Computed values

At the r²SCAN level, SrAu2 in Imma, #74 shows a plasma frequency ω_p of 4.7 eV, a Fermi velocity v_F (rms) of 0.87 ×10⁶ m/s, an Allen–Dynes logarithmically averaged phonon energy of 6.2 meV, a coupling-weighted RMS phonon energy of 8.0 meV, a λ⟨ω²⟩ of 20 meV² and a λ-weighted median phonon energy of 5.1 meV.